Computed values

Q: What does PBEsol on HSE06 bands+SOC give for WZ InP (+1% uniaxial strain along [1-100])?
A: The orientation-averaged electron mobility at room temperature is 3675 cm²/(V s), the electron mobility along the stress direction at room temperature is 3524 cm²/(V s), the mean electron mobility transverse to the applied stress at room temperature is 3751 cm²/(V s), the 300 K hole mobility μ_p, avg. over crystal directions is 193.8 cm²/(V s), the μ_h along the stress axis at room temperature is 108.7 cm²/(V s) and the average hole mobility perpendicular to the stress at room temperature is 236.3 cm²/(V s).
In experiments on unstrained InP (cubic, F-43m), the hole mobility is 150 cm²/(V s) (300 K). In experiments on unstrained InP (zincblende, F-43m), the electron mobility is 4500 cm²/(V s) (300 K).

Q: What does PBEsol on HSE06 bands+SOC give for rhombohedral CaS2Sr (space group No. 166)?
A: The orientation-averaged electron mobility at room temperature is 61.15 cm²/(V s), the μ_n (⊥ c, T = 300 K) is 60.95 cm²/(V s), the 300 K electron mobility along the crystallographic c-axis is 61.55 cm²/(V s), the electron mobility at room temperature averaged over directions in the strained plane is 61.25 cm²/(V s) and the electron mobility μ_⊥ (perpendicular to the strained plane, T = 300 K) is 60.95 cm²/(V s).

Task: estimate the PBEsol on HSE06 bands+SOC result for rhombohedral PSi (space group No. 166).
Answer: orientation-averaged electron mobility at room temperature 197.6 cm²/(V s), μ_n (⊥ c, T = 300 K) 199.3 cm²/(V s), 300 K electron mobility along the crystallographic c-axis 194.4 cm²/(V s), electron mobility at room temperature averaged over directions in the strained plane 199.3 cm²/(V s) and electron mobility μ_⊥ (perpendicular to the strained plane, T = 300 K) 194.4 cm²/(V s)

Task: estimate the PBEsol on HSE06 bands+SOC result for rhombohedral BInPSb (space group No. 160) (-1.5% uniaxial strain along [0001]).
Answer: orientation-averaged electron mobility at room temperature 287.3 cm²/(V s), electron mobility along the stress direction at room temperature 260.0 cm²/(V s), mean electron mobility transverse to the applied stress at room temperature 300.9 cm²/(V s), 300 K hole mobility μ_p, avg. over crystal directions 1124 cm²/(V s) and average hole mobility perpendicular to the stress at room temperature 1486 cm²/(V s)